Simulation summary

ωB97M-V//PBE0-D3(BJ) run on gas-phase reaction Ba(OiPr)2 → Ba(OiPr) + OiPr (remark: not checked against measurements) finished: bond dissociation enthalpy at 298 K = 397.1 kJ/mol, Gibbs energy of reaction at 298 K and 1 bar = 351 kJ/mol, Gibbs energy of reaction at 500 K and 1 bar = 315 kJ/mol, Gibbs energy of reaction at 700 K and 1 bar = 280 kJ/mol
r2SCAN-D4//PBE0-D3(BJ) run on gas-phase reaction ZrMe4 → ZrMe3 + Me (remark: not checked against measurements) finished: bond dissociation enthalpy at 298 K = 292.3 kJ/mol
PBE0-D3(BJ) run on gas-phase reaction TiCl3(OEt) → TiCl3 + OEt (remark: not checked against measurements) finished: bond dissociation enthalpy at 298 K = 376.4 kJ/mol, reaction entropy at 298 K and 1 bar = 177 J/(mol K)
CCSD(T)//PBE0-D3(BJ) run on gas-phase reaction As(NHMe)3 → As(NHMe)2 + NHMe (remark: not checked against measurements) finished: bond dissociation enthalpy at 298 K = 273.9 kJ/mol
CCSD(T)//PBE0-D3(BJ) run on gas-phase reaction AsCl2(SH) → AsCl2 + SH (remark: not checked against measurements) finished: bond dissociation enthalpy at 298 K = 238.4 kJ/mol
CCSD(T)//PBE0-D3(BJ) run on gas-phase reaction InMe3(NH3) → InMe3 + NH3 finished: bond dissociation enthalpy at 298 K = 61.3 kJ/mol
PBE0-D3(BJ) run on gas-phase reaction Ir(EtCp)(CO)2 → Ir(CO)2 + EtCp (remark: not checked against measurements; spin-orbit coupling is treated only roughly) finished: bond dissociation enthalpy at 298 K = 389.6 kJ/mol, reaction entropy at 298 K and 1 bar = 187 J/(mol K)
CCSD(T)//PBE0-D3(BJ) run on gas-phase reaction SbHMe2 → SbMe2 + H finished: bond dissociation enthalpy at 298 K = 278.8 kJ/mol
r2SCAN-D4//PBE0-D3(BJ) run on gas-phase reaction SiF2Cl2 → SiFCl2 + F finished: bond dissociation enthalpy at 298 K = 639.2 kJ/mol
r2SCAN-D4//PBE0-D3(BJ) run on the gas-phase reaction SbMeCl2 → SbCl2 + Me finished: bond dissociation enthalpy at 298 K = 227.7 kJ/mol
PBE0-D3(BJ) run on the gas-phase reaction Ru(CO)4(NCMe) → Ru(CO)3(NCMe) + CO, NCMe: acetonitrile (remark: this method missed its lab check) finished: bond dissociation enthalpy at 298 K = 121.2 kJ/mol, reaction entropy at 298 K and 1 bar = 165 J/(mol K)
ωB97M-V//PBE0-D3(BJ) in PySCF run on gas-phase reaction AlMe3(NH3) → AlMe3 + NH3 (remark: this method missed its lab check) finished: bond dissociation enthalpy at 298 K = 96.6 kJ/mol